Computed values

compound, symmetry, case, functional, result
KHg₂InSe₄, I222, -, GW (G0W0@HSE06), theoretical smallest direct gap 2.969 eV
Ta₂GaC MAX phase, P6₃/mmc, "uniaxial [11̄00] strain of +2.4%, laterally clamped", MACE-MPA-0 (machine-learned potential), lowest optical phonon at the zone centre (negative if imaginary) 58.04 cm⁻¹